Simulation summary

crystal & space group & system & method & result \\
\hline
V4CrMn & P4/mmm & (110) surface, 6.1 Å film & r²SCAN+rVV10 & density of states within about 0.2 eV of the Fermi energy 1.319 states/eV per atom \\
InCo2Hf2(100) slab & P4/mbm, No. 127 & film thickness 10.6 Å & MS-PBEl & electron work function 3.54 eV \\